Computed values

With HSE06 ΔSCF on r2SCAN geometries, we obtain for an O atom (neighbours Ga at 1.88 Å (which has 4 O), Ga at 1.95 Å (5 O), Zn at 2.03 Å (4 O), In at 2.14 Å (5 O)) in amorphous InGaZnO4 (defect-free, quenched sample 8) (remark: not checked against measurements; a learned potential made the glass) an O 1s chemical shift in binding energy, referenced to the average of all O sites in the defect-free film of 1.12 eV.